Compound & Space group & Theory & Result \\
\hline
TiVW4 & C2/m & r2SCAN meta-GGA & mean Bader basin volume (Ti) 9.6 Å³; mean Bader basin volume (V) 10.8 Å³; mean Bader basin volume (W) 18.1 Å³ \\
tetragonal Ca₈PdPt₅ & I4̄ & r2SCAN meta-GGA & states at Fermi level with spin-orbit coupling 0.35 per eV per atom \\